crystal	case	method	remark	desorption energy of the etch product [eV]
adatom on Rh(111)	reaction Rh(HCOO)* → Rh(HCOO)(g) at the added Rh atom (originally bonded to 3 Rh), in-plane supercell area: 1.55 nm2	r2SCAN+rVV10	not checked against measurements; its electronic state is in doubt; r2SCAN+rVV10's magnetism here may be an artefact	4.47
5-coordinated surface site of ScF3 (100)	reaction ScCl2* + F* → Sc vacancy + ScFCl2(g) at a top Sc atom (originally bonded to 5 F), in-plane supercell area: 1.62 nm2	HSE06-D3(BJ)//r2SCAN+rVV10	not checked against measurements; a state may be metastable; the vacancy's form may be peculiar to r2SCAN+rVV10	5.58
α-AlF3(01-12) with one added AlF3 unit	reaction Al(py)2* + 3 F* → AlF3(py)2(g) (py = pyridine) at the added Al atom (originally bonded to 5 F), 1.92 nm² cell	ωB97M-V//r2SCAN+rVV10	not checked against measurements; a state may be metastable; crowded by its periodic images	3.75
amorphous Al2O3 with 7.2 F per nm²	reaction Al(OCH3)2* + F* → Al vacancy + AlF(OCH3)2(g) at a top Al atom (originally bonded to 2 O and 2 F), 1.11 nm² cell	ωB97M-V//r2SCAN+rVV10	not checked against measurements; one patch of a glass that a learned potential made; the surface is metastable, as it has a lower form	3.55